Calculated properties

C20H32Cl9In3P4 (P1, No. 1)
functional: HSE06
calculated band gap: 4.26 eV

InTi2HfC (P4/mmm, No. 123)
functional: r²SCAN
unscreened plasma energy of free electrons: 2.73 eV
least unscreened plasma energy over polarisations: 2.66 eV
lowest plasmon: 16.29 eV
sunlight absorbed by an opaque piece: 52 %
daylight through a 10 nm film: 20 %
width of hyperbolic range: 0.00 eV

NiTm2As2 (P6_3/mmc, No. 194)
functional: r²SCAN
states at the Fermi level per eV per atom of its element (Tm 5d): 0.31
states at the Fermi level per eV per atom of its element (Ni 3d): 0.22
states at the Fermi level per eV per atom of its element (As 4s): 0.001
states at the Fermi level per eV per atom of its element (As 4p): 0.065

IrTiFeO6 (P-31c, No. 163)
functional: r2SCAN+U
volume: 10.4 Å³/atom